Computed values

With evGW0@PBEsol, we obtain for Ca2CdO3 in Immm, no. 71 a calculated minimum direct energy gap of 4.083 eV.
With DD-r2SCANH, we obtain for GaAl5PAs5 in P3m1 a calculated band gap of 2.3 eV.
With PET-OMat-S (machine-learned potential), we obtain for Ni4PdPt3 in I4/mmm a compression modulus of 203 GPa.
With HSE06, we obtain for Ca3Cd2 in Immm, no. 71 a frequency of the lowest Γ-point optical mode (negative values denote imaginary frequencies) of 50.34 1/cm.
With HSE06, we obtain for rock-salt SrO in Fm-3m, no. 225 a calculated band gap of 4.8 eV. As measured, it has a band gap of 5.7 eV.
Calculations on Cd3Zn2Se3STe in Cm, no. 8 (uniaxial [010] strain of +2%) with CHGNet 0.3.0+D3(BJ) (machine-learned potential) yield an average volume per atom of 26 Å³ per atom.
Calculations on RePt3 in I4/mmm, no. 139 with HSE06 yield a frequency of the lowest Γ-point optical mode (negative values denote imaginary frequencies) of 115.1 1/cm.
With r2SCAN, we obtain for Cs3H2F in P-3m1, no. 164 (remark: doubtful) a CBM effective mass of 0.58 m₀.